First-principles data

orthorhombic C1 Fe2 Si1 Y1 (Cmcm); DFT (r2SCAN); magnetic moment: 0.00 Bohr magnetons per atom
Tl2ReBr6 (P-1); r²SCAN+rVV10; unsigned on-site spin magnetic moment (Re, w/ SOC): 1.86 μ_B
orthorhombic Ga4 O9 Sb2 (Pbam); DFT (r2SCAN); V/N: 12.8 Å³/atom
monoclinic Ca1 F6 V1 (C2/m); r²SCAN+U; hole effective mass at 27° from the normal to the bc plane: 13 m₀; effective hole mass parallel to b: 39 m₀